Calculated properties

Task: estimate the DFT (r2SCAN) result for Sr4CdSn11O16 [P1].
Answer: shear modulus G 20 GPa and Young's modulus 51 GPa

Q: What does r2SCAN+rVV10 give for CoNb2S6 [P-3m1]?
A: The shear modulus G is 28 GPa and the Young's modulus is 72 GPa.

Task: estimate the r2SCAN+U result for CuMg4O5 [P-1].
Answer: shear modulus G 111 GPa and Young's modulus 273 GPa

Q: What does r2SCAN+rVV10 give for Hf3GeN2 [P63/mmc]?
A: The shear modulus G is 115 GPa and the Young's modulus is 292 GPa.

Q: What does DFT (r2SCAN) give for Sc3SiB6 [Imma]?
A: The shear modulus G is 166 GPa and the Young's modulus is 379 GPa.

Q: What does r2SCAN+rVV10 give for Ca2SbN3 [C2/m]?
A: The shear modulus G is 100 GPa and the Young's modulus is 244 GPa.

Q: What does DFT (r2SCAN) give for Al4HfCSe6 [F-43m]?
A: The shear modulus G is 34 GPa and the Young's modulus is 88 GPa.

Q: What does DFT-PBEsol give for Zr5CTe3 [Pnma]?
A: The shear modulus G is 36 GPa and the Young's modulus is 96 GPa.

Q: What does DFT (r2SCAN) give for La3SmSi4O5N6 [P213]?
A: The shear modulus G is 58 GPa and the Young's modulus is 151 GPa.

Task: estimate the r2SCAN+U result for GaIrV2O8 [C2/m].
Answer: shear modulus G 58 GPa and Young's modulus 149 GPa

Q: What does DFT (r2SCAN) give for CsC9 [C2/m]?
A: The shear modulus G is 69 GPa and the Young's modulus is 168 GPa.

Task: estimate the DFT (r2SCAN) result for MgTi36InSi16N18 [Pm].
Answer: shear modulus G 122 GPa and Young's modulus 301 GPa